Calculated properties

We ran PBEsol on HSE06 geometries on substitutional P on the O site (P_{O}) in MgO (charge 0, spin 1/2, about D3d symmetry, nucleus: Mg with 5 O at 1.95 to 2.18 Å and 1 P at 2.31 Å, 2.31 Å from the atom with the most spin, mean of 6 alike) and found that its ²⁵Mg NQCC is -11.3 MHz and its Voronoi spin population of the atom is 0.024 electrons.

We ran r2SCAN on HSE06 geometries on Mg on Si's site in 4H-SiC (space group P63mc) (4H polytype, charge -1, spin 1/2, on the quasi-cubic site of Si, about Cs symmetry, nucleus: Mg with 4 C at 2.06 to 2.18 Å, part of the defect, 2.18 Å from the atom with the most spin) and found that its ²⁵Mg NQCC is 14.4 MHz and its Voronoi spin population of the atom is 0.047 electrons.

When the C–Mg complex (C_{O}–Mg_{Si}) in low quartz (SiO2) (charge 0, spin 1, about C1 symmetry, nucleus: Mg with 4 O at 1.84 to 2.21 Å, part of the defect, 2.84 Å from the atom with the most spin) is calculated with r2SCAN on HSE06 geometries (remark: the ground state is unsure), the ²⁵Mg NQCC is -22.2 MHz and the Voronoi spin population of the atom is 0.008 electrons.